DFT results

[TPSS] SnSi3C2Ge2 (space group Pmm2, orthorhombic): near-Fermi-level density of states (DOS, window half-width ≈ 0.2 eV) = 0.218 states/eV per atom
[DFT-PBE] RuCoNiAl intermetallic (space group F-43m, cubic) (remark: doubtful): near-Fermi-level density of states (DOS, window half-width ≈ 0.2 eV) = 0.990 states/eV per atom, spin polarization near the Fermi level = 10.50 %
[DFT (LDA)] lithium indium oxide (space group P4/mmm, tetragonal), at 10 gigapascals: near-Fermi-level density of states (DOS, window half-width ≈ 0.2 eV) = 0.069 states/eV per atom
[DFT-r2SCAN] calcium palladium germanide (CaPd2Ge2) (space group I4/mmm, tetragonal): near-Fermi-level density of states (DOS, window half-width ≈ 0.2 eV) = 0.500 states/eV per atom
[DFT-r2SCAN] PtNi3Al4 (space group R3): near-Fermi-level density of states (DOS, window half-width ≈ 0.2 eV) = 0.250 states/eV per atom
[DFT (LDA)] GaB2AsSb2 (space group P3m1): near-Fermi-level density of states (DOS, window half-width ≈ 0.2 eV) = 0.163 states/eV per atom
[DFT-r2SCAN] Ta5Nb intermetallic (space group P2/m, monoclinic), (001)-plane biaxial strain: +1.5%: near-Fermi-level density of states (DOS, window half-width ≈ 0.2 eV) = 1.266 states/eV per atom, strain energy per atom = 6.702 meV per atom, average in-plane normal stress (+ tensile, − compressive) = 3.818 GPa
[vdW-DF] FeMnSSe (space group R3m): near-Fermi-level density of states (DOS, window half-width ≈ 0.2 eV) = 0.444 states/eV per atom, mean Fermi speed = 3.019 10⁵ m/s, spin polarization near the Fermi level = 57.52 %, maximum local spin moment = 3.661 μ_B
[DFT (LDA)] CuSnO2 (space group P4mm): near-Fermi-level density of states (DOS, window half-width ≈ 0.2 eV) = 0.440 states/eV per atom, mean Fermi speed = 3.191 10⁵ m/s
[DFT-PBE] zinc bismuth bromide (Zn2BiBr) (space group R-3m, rhombohedral), at 2 gigapascals: near-Fermi-level density of states (DOS, window half-width ≈ 0.2 eV) = 0.335 states/eV per atom, mean Fermi speed = 7.831 10⁵ m/s
[optB86b-vdW] CoNiAl2 intermetallic (space group P4/mmm, tetragonal), in the CoPtAl2 lattice: near-Fermi-level density of states (DOS, window half-width ≈ 0.2 eV) = 0.479 states/eV per atom, mean Fermi speed = 4.708 10⁵ m/s, spin polarization near the Fermi level = 14.32 %, maximum local spin moment = 0.609 μ_B
[MS2] CSi3 (space group Imm2): near-Fermi-level density of states (DOS, window half-width ≈ 0.2 eV) = 0.115 states/eV per atom
[DFT (LDA)] VCr3Si4 (space group R3): near-Fermi-level density of states (DOS, window half-width ≈ 0.2 eV) = 0.884 states/eV per atom
[DFT-PBE] Ni2CuSn intermetallic (space group Amm2, orthorhombic), applied [010]–[001] shear of +1.12%: near-Fermi-level density of states (DOS, window half-width ≈ 0.2 eV) = 0.630 states/eV per atom, strain energy per atom = 0.234 meV per atom, shearing stress = 0.524 GPa
[RPBE] LaCu2 intermetallic (space group P6/mmm, hexagonal): near-Fermi-level density of states (DOS, window half-width ≈ 0.2 eV) = 0.632 states/eV per atom, mean Fermi speed = 5.301 10⁵ m/s
[SCAN] hafnium disilicide (space group P6/mmm, hexagonal): near-Fermi-level density of states (DOS, window half-width ≈ 0.2 eV) = 0.493 states/eV per atom, mean Fermi speed = 7.961 10⁵ m/s